Calculated properties

4H-SiC (space group P63mc), B on Si's site next to Be on Si's site, 4H polytype, charge 0, spin 1/2, on the hexagonal site of Si and the hexagonal site of Si, about C1 symmetry, nucleus: Si with 4 C at 1.86 to 1.90 Å, 1.86 Å from the atom with the most spin by HSE06 (remark: the cell is far too small for this state; the isotropic part lacks core polarization) => Fermi-contact hyperfine coupling a for silicon-29 9.43 MHz, silicon-29 dipolar hyperfine coupling constant (A∥ − A_iso)/2 -0.11 MHz
diamond cubic Si (space group Fd-3m), S on Si's site next to Te on Si's site, charge +1, spin 1/2, about Cs symmetry, nucleus: Si with 1 S at 2.31 Å and 3 Si at 2.33 to 2.35 Å, with the most spin, mean of 2 alike by HSE06 (remark: probably depends on the cell's size; sensitive to the k-mesh; the isotropic part lacks core polarization) => Fermi-contact hyperfine coupling a for silicon-29 -28.0 MHz, silicon-29 dipolar hyperfine coupling constant (A∥ − A_iso)/2 -8.82 MHz